Simulation summary

formula	theory	remark	result
a-Ge17Si41Te42	r2SCAN+rVV10	a learned potential made the glass	ρ 4.397 g/cc; Young's modulus E 38.2 GPa; average CN 3.15; mean bond length 2.504 Å; E_form 0.0893 eV atom⁻¹
amorphous Ti53Al47 oxide	DFT-r2SCAN	a learned potential made the glass	low-frequency dielectric constant 18.4
a-Si23S77	DFT-r2SCAN	a learned potential made the glass	low-frequency dielectric constant 4.35
a-Hf0.91La0.09O0.82N0.757	r2SCAN with HSE06's shift	a learned potential made the glass	computed Tauc gap 3.14 eV; n(633 nm) 2.467
a-Ge42As15Sb12Se31	r2SCAN with HSE06's shift	a learned potential made the glass	n(1550 nm) 4.193
a-(In2O3)0.333(MgO)0.4(ZnO)0.267	DFT-r2SCAN	a learned potential made the glass	low-frequency dielectric constant 14.3
a-Ge12As18Sb25Se45	r2SCAN with HSE06's shift	a learned potential made the glass	n(1550 nm) 3.508
a-(La2O3)0.448(ZrO2)0.4(Al2O3)0.152	r2SCAN with HSE06's shift	a learned potential made the glass	computed Tauc gap 5.31 eV; n(633 nm) 2.025
a-(HfO2)0.65(BaO)0.35	r2SCAN+rVV10	a learned potential made the glass	ρ 7.738 g/cc; Young's modulus E 87.3 GPa; mean cationic coordination number ⟨CN⟩ 6.47; mean bond length 2.368 Å; E_form -3.59 eV atom⁻¹
a-(HfO2)0.718(La2O3)0.105(TiO2)0.177	r2SCAN+rVV10	a learned potential made the glass	ρ 7.985 g/cc; Young's modulus E 129 GPa; mean cationic coordination number ⟨CN⟩ 6.49; mean bond length 2.176 Å; E_form -3.69 eV atom⁻¹
a-(HfO2)0.613(La2O3)0.156(ZrO2)0.231	r2SCAN with HSE06's shift	a learned potential made the glass	computed Tauc gap 5.36 eV; n(633 nm) 2.089
a-(HfO2)0.734(La2O3)0.266	r2SCAN with HSE06's shift	a learned potential made the glass	computed Tauc gap 5.32 eV; n(633 nm) 2.074
Ni32Co28B18P22 metallic glass	DFT-r2SCAN	a learned potential made the glass	ρ 7.205 g/cc; average CN 10.5; mean bond length 2.354 Å; E_form -0.221 eV atom⁻¹
a-W75Hf10N15	DFT-r2SCAN	a learned potential made the glass	ρ 16.95 g/cc; average CN 11.5; mean bond length 2.821 Å; E_form 0.105 eV atom⁻¹
a-Hf0.7La0.3O1.105N0.497	r2SCAN with HSE06's shift	a learned potential made the glass	computed Tauc gap 3.70 eV; n(633 nm) 2.290
a-Sb15Te85	DFT-HSE06	a learned potential made the glass	computed Eg excluding tail states 1.00 eV